formula; space group; case; method; theoretical E_g (direct) [eV]
trigonal HfTiSn2C4; P3m1; (11-20) biaxial strain, ε = -3%; r²SCAN; 1.482